At the DFT (r2SCAN) level, LaVON2 (P1) shows a La 5d orbital occupancy per atom of 1.2, an occupied La 5d band centre relative to the VBM of -3.23 eV, a La 4f orbital occupancy per atom of 0.2, an occupied La 4f band centre relative to the VBM of -2.07 eV, a V 3d orbital occupancy per atom of 3.1 and an occupied V 3d band centre relative to the VBM of -3.40 eV.
According to r²SCAN+rVV10, Y4SbAsTe2 (P2/m) has an Y 4d orbital occupancy per atom of 2.1, a Sb 5s orbital occupancy per atom of 1.5, an occupied Sb 5s band center relative to the Fermi level of -10.03 eV, a Sb 5p orbital occupancy per atom of 3.9, an occupied Sb 5p band center relative to the Fermi level of -3.07 eV and an As 4s orbital occupancy per atom of 1.5.
At the DFT (r2SCAN) level, Y12Al7Ge (I4/mcm) shows a Ge 4p orbital occupancy per atom of 3.1 and an occupied Ge 4p band center relative to the Fermi level of -2.11 eV.
According to DFT (r2SCAN), Y2AgIn (Fm-3m) has an Y 4d orbital occupancy per atom of 2.0, an occupied Y 4d band center relative to the Fermi level of -2.02 eV, an Ag 4d orbital occupancy per atom of 9.8, an occupied Ag 4d band center relative to the Fermi level of -5.10 eV, an In 5s orbital occupancy per atom of 1.2 and an occupied In 5s band center relative to the Fermi level of -5.90 eV.